Computed values

## Mg2Si5N8 (Cc)
HSE06 results
calculated E_g: 4.69 eV

## UHfNb2C4 (R3m)
r2SCAN results
remark: the magnetic order is undecided
magnetic moment: 0.18 μB/atom

## KSc2F7 (Cmmm)
r2SCAN results
theoretical density: 3.12 g cm⁻³
energy above the convex hull of competing phases: -25 meV per atom
cohesive energy: 5.55 eV per atom

## La2Te (I4/mmm)
the Boltzmann equation for a metal (on r2SCAN's electron-phonon coupling, with PBEsol's spin-orbit correction) results
electron mean free path λ at room temperature (r2SCAN, with any SOC correction): 3.1 nm
electron-phonon resistivity ρ_e-ph at room temperature: 68.62 micro-ohm cm
r2SCAN resistivity of a square wire of width 8 nm at room temperature, including any spin-orbit correction: 72.8 micro-ohm cm
Drude relaxation time at room temperature (r2SCAN, with any spin-orbit correction): 6.2 fs
maximum-to-minimum directional resistivity ratio from r2SCAN with any spin-orbit coupling correction: 2.98
phonon-limited resistivity at room temperature along the most conductive direction (r2SCAN, with any spin-orbit correction): 53.42 micro-ohm cm